First-principles data

Pb$_3$SnSe$_4$ (100) (I4/mmm, no. 139) (6.1 Å thick) was studied in DFT-r2SCAN, where its E$_{vac}$ − E$_{CBM}$ equals 2.93 eV.